DFT results

## regular Ga-O bond near the interface of amorphous SiO2 on β-Ga2O3(-201), 0.0 Å into the β-Ga2O3 from interface 1, total charge 0, reaction: Ga-O + HCl → Ga-Cl + H-O
RPBE results
remark: one path at one site in one model; the bonds that change differ from those named; not checked against measurements
relative energy of the initial state (zero: separated neutral site and HCl gas molecule): 1.38 eV
energy at the top of the minimum-energy path relative to the unreacted neutral site and isolated HCl: 2.83 eV
EFS relative to neutral site + HCl(g): 1.19 eV